Task: estimate the PBEsol result for CdScS2 (R-3m).
Answer: direction-averaged ρλ 16.04 10⁻¹⁶ Ω m², ab-plane ρ × λ 24.92 10⁻¹⁶ Ω m², ρ × λ parallel to the c axis 9.366 10⁻¹⁶ Ω m², ν$_H$ 0.276, polycrystalline P-wave velocity 4.609 km s⁻¹ and S-wave velocity of the polycrystalline material 2.562 km s⁻¹

Q: What does PBEsol give for Zr$_2$MoPd (P4/mmm)?
A: The direction-averaged ρλ is 13.01 10⁻¹⁶ Ω m², the ab-plane ρ × λ is 12.15 10⁻¹⁶ Ω m², the ρ × λ parallel to the c axis is 15.15 10⁻¹⁶ Ω m², the ν$_H$ is 0.355, the polycrystalline P-wave velocity is 5.038 km s⁻¹ and the S-wave velocity of the polycrystalline material is 2.386 km s⁻¹.